First-principles data

With DFT-r2SCAN, we obtain for a slab cut parallel to the (100) plane of intermetallic Ag8Cu (around 9 Å thick, {731} surface in the parent cubic setting, substitutional Au on the outermost Ag sites) (remark: doubtful) a density of states N(E) averaged over approximately EF ± 0.2 eV of 0.254 states/eV per atom.

Calculations on the (010) surface of Bi3SeS3 (P21/m) (9.6 Å film) with DFT-HSE06 yield a density of states N(E) averaged over approximately EF ± 0.2 eV of 0.153 states/eV per atom.

With DFT-HSE06, we obtain for the (110) surface of Y4NbN5 (I4) (5.3 Å film) a density of states N(E) averaged over approximately EF ± 0.2 eV of 0.280 states/eV per atom.

With DFT-r2SCAN, we obtain for the intermetallic HfPdNi(110) surface (I4mm) (6.9 Å thick film) a density of states N(E) averaged over approximately EF ± 0.2 eV of 0.599 states/eV per atom.

With r2SCAN+rVV10, we obtain for sodium molybdenum fluoride (NaMoF6) (Fm-3m) a density of states N(E) averaged over approximately EF ± 0.2 eV of 0.978 states/eV per atom, a spin polarization near EF of 100 % and a largest atomic spin magnetic moment of 0.645 Bohr magnetons.

Calculations on the (11-20) surface of niobium tungsten titanium carbide (Nb2WTiC4) (R3m) (4.6 Å thick film) with DFT-HSE06 yield a density of states N(E) averaged over approximately EF ± 0.2 eV of 0.313 states/eV per atom.

With r2SCAN+rVV10, we obtain for the (010) surface of chromium zirconium tantalum carbide (CrZrTaC3) (Imm2) (4.5 Å thick film) a density of states N(E) averaged over approximately EF ± 0.2 eV of 0.335 states/eV per atom, a spin polarization near EF of 37.88 % and a largest atomic spin magnetic moment of 2.460 Bohr magnetons.

Calculations on the (11-20) surface of SrRh2Zn (R-3m) (10.9 Å film) with vdW-DF2 yield a density of states N(E) averaged over approximately EF ± 0.2 eV of 0.947 states/eV per atom.

Calculations on the intermetallic CeZn2Al2(100) surface (I4/mmm) (6.2 Å thick film) with DFT-r2SCAN (remark: doubtful: the cell isn't fully relaxed) yield a density of states N(E) averaged over approximately EF ± 0.2 eV of 0.676 states/eV per atom, a spin polarization near EF of 6.82 % and a largest atomic spin magnetic moment of 1.164 Bohr magnetons.

With SG4, we obtain for intermetallic Ag8Ga (I4/mmm) a density of states N(E) averaged over approximately EF ± 0.2 eV of 0.279 states/eV per atom.

Calculations on dysprosium copper antimonide (DyCuSb2) (P4/nmm) with DFT-PBEsol yield a density of states N(E) averaged over approximately EF ± 0.2 eV of 1.571 states/eV per atom, a spin polarization near EF of -81.50 % and a largest atomic spin magnetic moment of 4.667 Bohr magnetons.

Calculations on the intermetallic AgCuZn2(100) surface (I-4m2) (9.3 Å thick film) with SCAN+rVV10 (remark: doubtful) yield a density of states N(E) averaged over approximately EF ± 0.2 eV of 0.311 states/eV per atom.

With DFT (LDA), we obtain for Sr2Ni3 (Immm) a density of states N(E) averaged over approximately EF ± 0.2 eV of 0.676 states/eV per atom.

With DFT-r2SCAN, we obtain for the (100) surface of TaNb6Mo2 (C2/m) (4.9 Å film) a density of states N(E) averaged over approximately EF ± 0.2 eV of 0.800 states/eV per atom.

Calculations on the (100) surface of calcium nickel silver germanide (CaNiAgGe) (P4/nmm) (3.9 Å thick film) with DFT-PBEsol yield a density of states N(E) averaged over approximately EF ± 0.2 eV of 0.890 states/eV per atom.

With DFT-HSE06, we obtain for the (100) surface of hafnium tantalum vanadium carbide (Hf2Ta3VC6) (C2/m) (9.4 Å thick film) a density of states N(E) averaged over approximately EF ± 0.2 eV of 0.298 states/eV per atom.

With rVV10, we obtain for a sheet of Ti2PS2 (R-3m) (2 layers) a density of states N(E) averaged over approximately EF ± 0.2 eV of 0.511 states/eV per atom.

With r2SCAN+rVV10, we obtain for the (010) surface of La3Ni3Ge2 (Cmcm) (10.3 Å film) a density of states N(E) averaged over approximately EF ± 0.2 eV of 0.680 states/eV per atom.

Calculations on the intermetallic Zr4ZnGa(101) surface (P4/mcc) (8.2 Å thick film) with DFT-HSE06 yield a density of states N(E) averaged over approximately EF ± 0.2 eV of 0.820 states/eV per atom.

Calculations on the Co2GeMn2Si(11-20) surface (P-6m2) (4.0 Å thick film) with DFT (LDA) yield a density of states N(E) averaged over approximately EF ± 0.2 eV of 1.091 states/eV per atom, a spin polarization near EF of 1.28 % and a largest atomic spin magnetic moment of 2.409 Bohr magnetons.

With HSEsol, we obtain for CaZnGa3 (I4mm) a density of states N(E) averaged over approximately EF ± 0.2 eV of 0.170 states/eV per atom.

With MS0, we obtain for the (110) surface of TaNbMoMn (P4mm) (11.0 Å film) (remark: doubtful: the cells may be in different spin or electronic states, so their differences needn't come from the stated change) a density of states N(E) averaged over approximately EF ± 0.2 eV of 0.830 states/eV per atom.

With HISS, we obtain for the Ca3CuN2O(110) surface (P4/mmm) (4.9 Å thick film) a density of states N(E) averaged over approximately EF ± 0.2 eV of 0.585 states/eV per atom.

With DFT-PBEsol, we obtain for the intermetallic FeNi2(001) surface (Cmcm) (7.0 Å thick film) a density of states N(E) averaged over approximately EF ± 0.2 eV of 0.935 states/eV per atom, a spin polarization near EF of -64.15 % and a largest atomic spin magnetic moment of 2.994 Bohr magnetons.

Calculations on the (110) surface of tantalum tungsten nitride (TaWN2) (Cmc2_1) (4.1 Å thick film) with DFT-r2SCAN yield a density of states N(E) averaged over approximately EF ± 0.2 eV of 0.522 states/eV per atom.

With DFT-PBEsol, we obtain for the (100) surface of tantalum vanadium silicide (Ta2VSi2) (P4/mbm) (9.7 Å thick film) a density of states N(E) averaged over approximately EF ± 0.2 eV of 0.725 states/eV per atom.

Calculations on the (001) surface of calcium nickel silicide (CaNi4Si6) (I-42m) (4.2 Å thick film) with r2SCAN+rVV10 (remark: doubtful) yield a density of states N(E) averaged over approximately EF ± 0.2 eV of 0.417 states/eV per atom.

Calculations on the (11-20) surface of NiSiP2 (P3m1) (6.9 Å film) with r2SCAN+rVV10 yield a density of states N(E) averaged over approximately EF ± 0.2 eV of 0.522 states/eV per atom.

With DFT-HSE06, we obtain for the intermetallic TaAl(10-10) surface (P6_3/mmc) (12.6 Å thick film) a density of states N(E) averaged over approximately EF ± 0.2 eV of 0.368 states/eV per atom.

With BEEF-vdW, we obtain for intermetallic Ag2Cu7 (P-31m) a density of states N(E) averaged over approximately EF ± 0.2 eV of 0.273 states/eV per atom.

Calculations on the intermetallic BaAgZn2(11-20) surface (R3m) (9.0 Å thick film) with HISS yield a density of states N(E) averaged over approximately EF ± 0.2 eV of 0.670 states/eV per atom.

Calculations on the intermetallic CoAuSn6(11-20) surface (R-3) (12.6 Å thick film) with DFT-r2SCAN yield a density of states N(E) averaged over approximately EF ± 0.2 eV of 0.490 states/eV per atom.